First-principles data

With DFT (r2SCAN), we obtain for an O atom (bonded to 2 In, 1 Ga and 1 Zn; 3.92 Å from the defect) at interstitial H (charge +1; as a hydroxyl; nearest metals Zn at 2.5 Å, In at 2.6 Å, In at 2.6 Å, In at 2.7 Å and Ga at 2.9 Å) in amorphous InGaZnO4 of low density (5.53 g/cm³) (remark: such values missed their lab check; a learned potential made the glass) a ¹⁷O QCC (C_Q) of -3.30 MHz and an asymmetry parameter η of the electric field gradient tensor of 0.70.
Calculations on an O atom (bonded to 1 In and 3 Zn; 3.87 Å from the defect) at interstitial H (charge +1; as a hydroxyl; nearest metals Zn at 2.4 Å, Zn at 2.5 Å, Zn at 2.6 Å, In at 2.8 Å and In at 3.6 Å) in amorphous phase of In-Ga-Zn-O with 4:2:3 cation stoichiometry with HSE06 on r2SCAN geometries (remark: such values missed their lab check; a learned potential made the glass; includes a lasting rearrangement of the glass) yield a ¹⁷O QCC (C_Q) of 2.99 MHz.